At the r2SCAN with HSE06 band edges level, aluminum replacing carbon in silicon carbide (P3m1) (1c site (2/3, 1/3, 0.95)) shows a unpaired electrons (charge +3) of 2.
At the r2SCAN+rVV10 with HSE06 band edges level, ZnSnP$_{2}$(100) [I-42d]/InP(100) [F-43m], coincidence cell 2 (remark: not checked against measurements) shows a valence offset (film less substrate) of 0.15 eV.
According to r2SCAN, recoil-free γ-ray resonance absorption by gold-197 in Au$_{2}$CoLa$_{6}$Pt (P2$_{1}$/c) has a quadrupole splitting (Au) of -1.48 mm/s, a field gradient Vzz (Au) of -12.3 ×10²¹ V/m² and a field gradient's asymmetry (Au) of 0.94.
At the r2SCAN+rVV10 level, recoil-free γ-ray resonance absorption by iridium-193 in IrS$_{6}$Ti$_{2}$ (C2/m) shows a quadrupole splitting (Ir) of 2.51 mm/s, a field gradient Vzz (Ir) of 16.2 ×10²¹ V/m² and a field gradient's asymmetry (Ir) of 0.07.
According to r2SCAN, recoil-free γ-ray resonance absorption by iridium-193 in CaCuIr (Imma) has a quadrupole splitting (Ir) of -3.14 mm/s, a field gradient Vzz (Ir) of -20.4 ×10²¹ V/m² and a field gradient's asymmetry (Ir) of 0.04.
According to r2SCAN, CoIrPd (Pmmn) has a quadrupole coupling size (Ir) of 115 MHz, a highest NQR line (Ir) of 57.6 MHz, a field gradient's asymmetry (Pd) of 0.93 and a highest NQR line (Pd) of 3.75 MHz.
According to r2SCAN with HSE06 band edges, aluminum replacing germanium in double perovskite GeLa$_{2}$MgO$_{6}$ (growth conditions giving the lowest defect formation energy) has a formation energy with Fermi level in mid gap of -0.80 eV.
According to r2SCAN, Ca2PtZn4Ga3 (P-4m2) has a field gradient Vzz (Pt) of 5.91 ×10²¹ V/m² and a field gradient's asymmetry (Pt) of 0.00.